Simulation summary

Compound	Symmetry	System	Method	Remark	Result
yttrium niobate (YNbO₄)	I4̄m2, #119	+2% [110] uniaxial strain	GGA-PBEsol	doubtful	hole eff. mass (directional harmonic avg.) 2.774 mₑ
ordered In₁.₅Al₀.₅O₃	R3, #146	-1.6% equibiaxial strain in (0001)	GGA-PBE	doubtful	hole eff. mass (directional harmonic avg.) 2.687 mₑ
GeSn3O4	P4mm	on the lattice of CdSn3O4	vdW-DF-cx	-	hole eff. mass (directional harmonic avg.) 1.574 mₑ
In2GaAlS6	P-6m2	-	LAK	doubtful	hole eff. mass (directional harmonic avg.) 1.137 mₑ
barium titanate (BaTiO₃)	C222₁, #20	-	GGA-PBEsol	-	hole eff. mass (directional harmonic avg.) 2.094 mₑ
ordered AlP₀.₇₅As₀.₂₅	R3m, #160	shear strain of +4.5% between the [11̄00] and [0001] directions	GGA-PBE	-	hole eff. mass (directional harmonic avg.) 0.336 mₑ; E(ε) − E(0) 5.586 meV per atom; shearing stress (τ) 1.872 GPa
Zn₇SeSTe₅	Cm, #8	-	SCAN	-	hole eff. mass (directional harmonic avg.) 0.232 mₑ
defect chalcopyrite HgAl₂S₄	-	in the HgGa₂S₄ lattice	SCAN	doubtful	hole eff. mass (directional harmonic avg.) 1.596 mₑ